- Ti4AlPbC2 (P-6m2): LDA energy of formation -0.75 eV per atom
- CaLaAuGa (F-43m): optB86b-vdW energy of formation -0.70 eV per atom
- V2MoSe6 (P1), chemically ordered, P1: rVV10 energy of formation -0.57 eV per atom
- Al3B3N4P2 (P3m1): rev-vdW-DF2 energy of formation -0.66 eV per atom